At the r2SCAN on HSE06 geometries level, an interstitial N atom in As1 Ga1 (charge 0, spin 1/2, about C2v symmetry, nucleus: As with 4 Ga at 2.43 to 2.46 Å, 3.67 Å from the atom with the most spin, mean of 4 alike) shows a C<sub>Q</sub>(⁷⁵As) of 14.6 MHz and a site spin magnetisation (Voronoi-cell integration) of 0.021 electrons.